With ωB97M-V//ωB97X-D3(BJ), we obtain for the gas-phase ligand exchange WOF4 + SiH2I2 → WOF3I + SiH2FI an Eckart tunnelling factor κ at 100 °C for the highest TS of 1, an Eckart tunnelling factor κ at 200 °C for the highest TS of 1, an Eckart tunnelling factor κ at 300 °C for the highest TS of 1 and an Eckart tunnelling factor κ at 400 °C for the highest TS of 1.
With ωB97M-V//ωB97X-D3(BJ), we obtain for the gas-phase protolysis In(CH3)2F + HF → In(CH3)F2 + CH4 an Eckart tunnelling factor κ at 100 °C for the highest TS of 2.1, an Eckart tunnelling factor κ at 200 °C for the highest TS of 1.6, an Eckart tunnelling factor κ at 300 °C for the highest TS of 1.4 and an Eckart tunnelling factor κ at 400 °C for the highest TS of 1.3.
Calculations on the gas-phase ligand exchange NbH3Cp2 + AlH3 → NbH4Cp + AlH2Cp with ωB97M-V//ωB97X-D3(BJ) yield an Eckart tunnelling factor κ at 100 °C for the highest TS of 1, an Eckart tunnelling factor κ at 200 °C for the highest TS of 1, an Eckart tunnelling factor κ at 300 °C for the highest TS of 1 and an Eckart tunnelling factor κ at 400 °C for the highest TS of 1.
Calculations on the gas-phase protolysis Ru(MeCp)2 + HI → Ru(MeCp)I + MeCpH (MeCpH: 1-methylcyclopentadiene) with ωB97M-V//ωB97X-D3(BJ) yield an Eckart tunnelling factor κ at 100 °C for the highest TS of 1, an Eckart tunnelling factor κ at 200 °C for the highest TS of 1, an Eckart tunnelling factor κ at 300 °C for the highest TS of 1 and an Eckart tunnelling factor κ at 400 °C for the highest TS of 1.
With ωB97M-V//ωB97X-D3(BJ), we obtain for the addition reaction W((CH3)3CN)2(N(CH3)2)2 + N2H4 → W((CH3)3CNH)((CH3)3CN)(N(CH3)2)2(NH2NH) in the gas phase an Eckart tunnelling factor κ at 100 °C for the highest TS of 6.1, an Eckart tunnelling factor κ at 200 °C for the highest TS of 2.8, an Eckart tunnelling factor κ at 300 °C for the highest TS of 2 and an Eckart tunnelling factor κ at 400 °C for the highest TS of 1.6.
Calculations on the ligand redistribution SiHCl3(g) + SiF4(g) → SiCl3F(g) + SiHF3(g) with ωB97M-V//ωB97X-D3(BJ) yield an Eckart tunnelling factor κ at 100 °C for the highest TS of 1, an Eckart tunnelling factor κ at 200 °C for the highest TS of 1, an Eckart tunnelling factor κ at 300 °C for the highest TS of 1 and an Eckart tunnelling factor κ at 400 °C for the highest TS of 1.
Calculations on gas-phase silyl group transfer between Rh(CH2CHCH2)3 and Si2Cl6 producing Rh(CH2CHCH2)2(SiCl3) and SiCl3CH2CHCH2 with ωB97M-V//ωB97X-D3(BJ) yield an Eckart tunnelling factor κ at 100 °C for the highest TS of 1, an Eckart tunnelling factor κ at 200 °C for the highest TS of 1, an Eckart tunnelling factor κ at 300 °C for the highest TS of 1 and an Eckart tunnelling factor κ at 400 °C for the highest TS of 1.
Calculations on the ligand redistribution W(CH3)F5(g) + Al(CH3)3(g) → W(CH3)2F4(g) + Al(CH3)2F(g) with ωB97M-V//ωB97X-D3(BJ) (ωB97X-V for some structures) yield an Eckart tunnelling factor κ at 100 °C for the highest TS of 1, an Eckart tunnelling factor κ at 200 °C for the highest TS of 1, an Eckart tunnelling factor κ at 300 °C for the highest TS of 1 and an Eckart tunnelling factor κ at 400 °C for the highest TS of 1.
Calculations on the abstraction reaction Ti(CH3)Cl3 + CH3 → Ti(CH2)Cl3 + CH4 in the gas phase with ωB97M-V//ωB97X-D3(BJ) yield an Eckart tunnelling factor κ at 100 °C for the highest TS of 5.9, an Eckart tunnelling factor κ at 200 °C for the highest TS of 2.9, an Eckart tunnelling factor κ at 300 °C for the highest TS of 2 and an Eckart tunnelling factor κ at 400 °C for the highest TS of 1.7.
With ωB97M-V//ωB97X-D3(BJ), we obtain for the ligand redistribution SiBr4(g) + GeH4(g) → SiHBr3(g) + GeH3Br(g) an Eckart tunnelling factor κ at 100 °C for the highest TS of 1, an Eckart tunnelling factor κ at 200 °C for the highest TS of 1, an Eckart tunnelling factor κ at 300 °C for the highest TS of 1 and an Eckart tunnelling factor κ at 400 °C for the highest TS of 1.
Calculations on the gas-phase protolysis Sn(CH3)2(NH2)2 + NH3 → Sn(CH3)(NH2)3 + CH4 with ωB97M-V//ωB97X-D3(BJ) yield an Eckart tunnelling factor κ at 100 °C for the highest TS of 5.1, an Eckart tunnelling factor κ at 200 °C for the highest TS of 2.4, an Eckart tunnelling factor κ at 300 °C for the highest TS of 1.8 and an Eckart tunnelling factor κ at 400 °C for the highest TS of 1.5.
Calculations on the gas-phase protolysis Ti(NH2)2CpCl + NH3 → Ti(NH2)3Cp + HCl with ωB97M-V//ωB97X-D3(BJ) yield an Eckart tunnelling factor κ at 100 °C for the highest TS of 1, an Eckart tunnelling factor κ at 200 °C for the highest TS of 1, an Eckart tunnelling factor κ at 300 °C for the highest TS of 1 and an Eckart tunnelling factor κ at 400 °C for the highest TS of 1.
Calculations on the gas-phase reaction Hf(CH3O)3(OH) + H2O → Hf(CH3O)2(OH)2 + CH3OH with ωB97M-V//ωB97X-D3(BJ) yield an Eckart tunnelling factor κ at 100 °C for the highest TS of 1, an Eckart tunnelling factor κ at 200 °C for the highest TS of 1, an Eckart tunnelling factor κ at 300 °C for the highest TS of 1 and an Eckart tunnelling factor κ at 400 °C for the highest TS of 1.
Calculations on the gas-phase protolysis SiH(CH3)2(N(CH3)2) + H2 → SiH2(CH3)(N(CH3)2) + CH4 with ωB97M-V//ωB97X-D3(BJ) yield an Eckart tunnelling factor κ at 100 °C for the highest TS of 7.5, an Eckart tunnelling factor κ at 200 °C for the highest TS of 2.8, an Eckart tunnelling factor κ at 300 °C for the highest TS of 1.9 and an Eckart tunnelling factor κ at 400 °C for the highest TS of 1.6.
Calculations on Co(tmeda)Cl2 + O → Co(CH3N(CH2)CH2CH2N(CH3)CH3)Cl2 + OH in the gas phase (tmeda: tetramethylethylenediamine) with ωB97M-V//ωB97X-D3(BJ) yield a tunneling factor κ_tun (Eckart model) at the highest TS, 100 °C, quartet spin state of 1, a tunneling factor κ_tun (Eckart model) at the highest TS, 200 °C, quartet spin state of 1, a tunneling factor κ_tun (Eckart model) at the highest TS, 300 °C, quartet spin state of 1 and a tunneling factor κ_tun (Eckart model) at the highest TS, 400 °C, quartet spin state of 1.
Calculations on the gas-phase abstraction Al(N(CH3)2)3 + O → Al(CH3NCH2)(N(CH3)2)2 + OH with ωB97M-V//ωB97X-D3(BJ) yield an Eckart tunnelling factor κ at 100 °C for the highest TS of 1, an Eckart tunnelling factor κ at 200 °C for the highest TS of 1, an Eckart tunnelling factor κ at 300 °C for the highest TS of 1 and an Eckart tunnelling factor κ at 400 °C for the highest TS of 1.